At the r2SCAN+rVV10 level, Ru self-diffusion along the coincidence interface of Ru(0001) with two sheets of graphene (13 surface cells on 16 of graphene, rotated 13.9°, with graphene strained by -1% and -1%) (remark: the same calculation in r2SCAN missed its lab check; an idealized interface) shows an E$_{f}$(Ru_i) of 3.83 eV.